First-principles data

Crystal, Space group, Functional, Result, expt.
AuCu5, Cmmm, r2SCAN, interband part of Im ε(ω) at a photon energy of 0.5 eV 54; interband part of Im ε(ω) at a photon energy of 0.75 eV 17; interband part of Im ε(ω) at a photon energy of 1 eV 6.4; interband part of Im ε(ω) at a photon energy of 1.25 eV 3.0; interband part of Im ε(ω) at a photon energy of 1.5 eV 1.7; interband part of Im ε(ω) at a photon energy of 2 eV 8.4, -
Al5Au3Ca2, Cmc21, r2SCAN, mean atoms-in-molecules (AIM) charge on Ca 1.35 e; mean atoms-in-molecules (AIM) charge on Au -2.96 e; mean atoms-in-molecules (AIM) charge on Al 1.24 e, -
NiSi2V2, C2/m, r2SCAN, heat of formation -0.51 eV atom⁻¹, -
Bi2HgSn2, I4/mmm, r²SCAN+rVV10, calculated band gap 0.00 eV, -
Sr2Ag2In3, C2/m, r2SCAN, heat of formation -0.39 eV atom⁻¹, -
ZnMnS2, P3m1, r2SCAN, number of 3d electrons per zinc atom in filled states 10; occupied Zn 3d band center relative to the valence band maximum -6.46 eV; number of 3d electrons per manganese atom in filled states 5.3; occupied Mn 3d band center relative to the valence band maximum -2.34 eV; number of 3p electrons per sulfur atom in filled states 5.2; occupied S 3p band center relative to the valence band maximum -2.92 eV, -
Cl6MnTiTl, Cc, r²SCAN+U+rVV10, Curie temperature TC 3.3 K; magnetic ordering temperature in the mean-field approximation 12 K; TCW 4.7 K; total magnon bandwidth W_mag 7.7 meV, -
Ag2IrLa4Pt, P2/m, r2SCAN, calculated band gap 0.00 eV, -
HgI2-type Cl2Zn, -, r²SCAN+rVV10 shifted to the HSE06 gap, n∞ 1.77; electronic dielectric constant 3.12; real part of the complex refractive index at 589 nm 1.79; long-wavelength Δn 0.000; birefringence at 589 nm 0.001; Abbe coefficient 43, Cl2Zn (phase not stated): refractive index = 1.687 (at 589 nm)
Cl2Cs2I4Np, C2/m, r²SCAN+U, E above hull 23 meV per atom; calculated density 4.59 g cm⁻³, -
Pd8As, I4/mmm, r2SCAN, number of 4d electrons per palladium atom in filled states 9.3; centre of gravity of the occupied Pd 4d states with respect to the Fermi energy -2.58 eV; number of 4s electrons per arsenic atom in filled states 1.7; centre of gravity of the occupied As 4s states with respect to the Fermi energy -11.37 eV; number of 4p electrons per arsenic atom in filled states 3.2; centre of gravity of the occupied As 4p states with respect to the Fermi energy -4.89 eV, -
IrO4Y, P21/c, HSE06, calculated band gap 1.19 eV, -